Calculated properties

Formula  Symmetry  Method  Remark  net spin moment [Bohr magnetons per atom]
RbSmGeSe4  P212121  HSE06+D3  4f moments left out  0.00
MgPtCd  P63/mmc  r2SCAN meta-GGA  -  0.00
Li2TcCl6  R-3  r2SCAN+rVV10  -  0.00
Al1 Ge1 Ni6  Fm-3m  r2SCAN meta-GGA  -  0.15
LiGeSbTe3  P1  r2SCANh  -  0.00
hexacelsian (barium aluminosilicate)  P-3  r2SCAN+rVV10  -  0.00
Be3 Cd4 Ni1 P16 Sn8  I-4  r2SCAN meta-GGA  -  0.00
Al3 Ga1 N4  Cm  r2SCAN meta-GGA  -  0.00